Simulation summary

third intermediate in the aqueous cleavage of the Si-N bond of Si(NH2)2(OH)-NH2 (a cluster model of silicon nitride) by H3PO4 with H3O⁺, 3 further explicit waters, etchant at 1 mol/L, its parts already together, associative path; at this point: adduct by B3LYP-D4/C-PCM -> Si–N distance to the leaving group 1.948 Å
β-Si3N4(0001) with 6.0 NH2 and 6.0 NH per nm², then modified (NH2 replaced by F: 0.7 per nm²), recoil ejection of SiF from the surface, kick along the outward normal to the group SiF as a whole, which has 3 Si-N bonds to the surface and whose Si lies 2.32 Å below the highest atom, 1.50 nm² cell at 0 K, one trajectory after a recoil of 21.81 eV by r²SCAN molecular dynamics -> kinetic energy of the SiF centre-of-mass motion normal to the surface after 62.81 fs 2.24 eV, kinetic energy of the SiF centre-of-mass motion normal to the surface after 82.31 fs 0.98 eV, kinetic energy of the SiF centre-of-mass motion normal to the surface after 110.78 fs 0.57 eV, kinetic energy of the SiF centre-of-mass motion normal to the surface after 145.65 fs 0.48 eV